Q: What does PET-OMat-S (machine-learned potential) give for TiRh2Ge2 in I4/mmm?
A: The V/N is 16.3 Å³ per atom.

Task: estimate the PET-OMat-S (machine-learned potential) result for SnSiGe2 in Fmm2 (+1.5% biaxial strain in the (010) plane).
Answer: V/N 27.9 Å³ per atom